DFT results

Formula; Space group; Case; Theory; Mean separation of the defect's sodium atom from 4 neighbouring nitrogen atoms [Å]
wurtzite gallium mononitride; P6_3mc, no. 186; Na_Ga defect, -2 charge state, C_3v configuration; RPBE at r²SCAN's lattice; 2.182